Calculated properties

formula  symmetry  functional  remark  ΔE_f [eV atom⁻¹]
cubic Pd1 Pt1 Sc1 Zn1  F-43m, no. 216  DFT (LDA)  -  -0.89
rhombohedral ZnSiN2 (zinc silicon nitride)  R3m, no. 160  optB88-vdW  -  -0.83
hexagonal Ca1 P1 Rh1  P63/mmc, no. 194  DFT-HSE06  -  -1.07
monoclinic As4 Ga3 In3 Sb2  Cm, no. 8  DFT-PBEsol  -  -0.16
monoclinic Ag3 Au1 Ba2 Bi4 Ca2  Cm, no. 8  DFT-HSE06  doubtful: it includes the strain energy of another functional's geometry  -0.74
hexagonal Ga1 Pt1 Zr1  P63/mmc, no. 194  DFT-HSE06  -  -1.06
BiCuO2  P63/mmc  DFT-HSE06  -  -0.84
rhombohedral C2 Ge3 Pb3  R3m, no. 160  optB88-vdW  doubtful: it includes the strain energy of another functional's geometry  0.59